DFT results

- (010)-oriented Cu₂SiS₂Se surface (Imm2, No. 44), 16.5 Å thick film: r2SCAN surface formation energy 0.37 J/m2
- (010)-oriented Ga₂AlB₂P₅ surface (Cm, No. 8), 5.3 Å thick film: LDA (remark: doubtful: it includes the strain energy of another functional's geometry) surface formation energy 1.19 J/m2
- (10-10)-oriented YbZnPb surface (P6₃mc, No. 186), 8.1 Å thick film: r2SCAN (remark: doubtful) surface formation energy 1.05 J/m2
- (101)-oriented Hf₅Ru₄Zn surface (P4/mmm, No. 123), 12.6 Å thick film: r2SCAN surface formation energy 2.79 J/m2
- (110)-oriented Ti₄TaRu₅ surface (P4/mmm, No. 123), 8.7 Å thick film: vdW-DF3-opt2 (remark: doubtful: it includes the strain energy of another functional's geometry) surface formation energy 2.75 J/m2
- (110)-oriented LaNiBi surface (F-43m, No. 216), 9.4 Å thick film: r2SCAN surface formation energy 0.93 J/m2
- Tl4InBr5 (I4/m), (110) surface, 22.0 Å film: PBEsol surface formation energy 0.10 J/m2
- (101)-oriented Cu₂Al₅ surface (I4/mmm, No. 139), 8.3 Å thick film: PBEsol surface formation energy 1.30 J/m2
- (110)-oriented MgHfPtZn surface (F-43m, No. 216), 4.5 Å thick film: r2SCAN surface formation energy 1.47 J/m2
- Rh2PtIn (I4/mmm), (100) surface, 8.0 Å film: HSE06 (remark: doubtful: it includes the strain energy of another functional's geometry) surface formation energy 1.74 J/m2
- Zr4Al (I4/m), (110) surface, 5.0 Å film: PBEsol surface formation energy 2.02 J/m2
- (11-20)-oriented V₄GeSiN₂ surface (P-6m2, No. 187), 7.3 Å thick film: HSE06 (remark: doubtful: it includes the strain energy of another functional's geometry) surface formation energy 1.94 J/m2
- (110)-oriented ordered In₀.₅Ga₀.₅Sb surface (Pmc2₁, No. 26), 11.6 Å thick film: HSE06 (remark: doubtful: it includes the strain energy of another functional's geometry) surface formation energy 0.38 J/m2
- (100)-oriented Pt₂Au₂Cu₃ surface (P-1, No. 2), 8.1 Å thick film: LDA (remark: doubtful: it includes the strain energy of another functional's geometry) surface formation energy 1.88 J/m2
- (100)-oriented Si₂CSn surface (Fmm2, No. 42), 9.2 Å thick film: r2SCAN surface formation energy 1.05 J/m2
- (010)-oriented orthorhombic-II hafnium(IV) oxide surface, 6.6 Å thick film: r2SCAN surface formation energy 0.99 J/m2